Calculated properties

NaMg₂Pd₂Pt in P4/mmm, no. 123 | r2SCAN | net spin moment 0.00 Bohr magnetons per atom
La₂CeO₅ in R3̄m, no. 166 | r2SCAN | net spin moment 0.00 Bohr magnetons per atom
LiGa2Al3 in P4/mmm | r2SCAN | net spin moment 0.00 Bohr magnetons per atom
YCoAl₂ in Cmcm, no. 63 | PBE | net spin moment 0.00 Bohr magnetons per atom